Computed values

When a neutral Ge vacancy defect (Vac_Ge) (site 2 of 2) in Si2CGe (No. 26) (vs. pure elements, 32 atoms/cell) is calculated with GAM (remark: doubtful: it includes the strain energy of another functional's geometry), the energy of formation is 0.33 eV.
We ran r2SCAN meta-GGA on a Ni dopant on a Pt site (Ni_Pt) (13-fold site) in AlPt6Mg5 (No. 71) (site fraction 1/12) and found that its unit-cell edge length a is 4.172 Å, its b-axis lattice constant is 6.973 Å, its cell length c is 12.44 Å, its doped-site bond distance d_avg, averaged over the 13 nearest neighbours is 2.797 Å and its change in cell volume per atom is -0.869 %.